DFT-PBE predicts that Ni2Cu (space group P-3m1) has a magnetic moment of 0.29 μB/atom. DFT-PBE gives the (010) surface of Ni2AlAs (space group Pmc21) (11.4 Å film) a surface energy of 1.03 J/m2. GLLB-SC predicts that Mo4S3Te5 (space group Pm) has an electron effective mass of 0.61 m_e. DFT-r2SCAN gives Ga substituting for Ge (next to 2 Ge and 2 Si) in CGe4Si7 (space group Cm) (25% Ga) a density of states within about 0.4 eV of the Fermi level of 0.133 states/eV per atom. DFT-PBE gives a (010)-oriented surface of InGaAl₂N₄ (indium gallium aluminum nitride) (space group Cm) (4.9-Å-thick slab) a mean distance to the nearest neighbour of 1.884 Å, a distance between the film's outermost nuclei of 3.486 Å and a shortest distance between two atoms of 1.800 Å. DFT (LDA) gives a (110)-oriented surface of intermetallic Ni₃Sn₄ (space group C2/m) (7.6-Å-thick slab) a work function of 4.73 eV. LDA+U predicts that TiVO4 (space group Pc) has a theoretical band gap of 0.00 eV. PBE+D3(BJ) gives F_O in alpha-SnO (site fraction 1/16) a density of states within about 0.4 eV of the Fermi level of 0.069 states/eV per atom. DFT (LDA) gives Mg₂PtSi (magnesium platinum silicide) (space group P6₃/mmc) a density of states within about 0.2 eV of the Fermi level of 0.231 states/eV per atom. DFT-PBEsol gives Na₃ICl₂ (space group C2/c) (remark: doubtful) a hole mass (harmonic mean over directions) of 1.553 m_e. DFT-PBEsol predicts that Nb_Ti in Hf₃TiN₄ (hafnium titanium nitride) (space group Pm3̄m) (site fraction 1/4) has a substitution energy of 1.29 eV. HSE06@PBE predicts that a (112̄0)-oriented surface of MgCdZn₂S₄ (magnesium cadmium zinc sulfide) (space group P3m1) (9.8-Å-thick slab) has an ionization potential of 6.72 eV.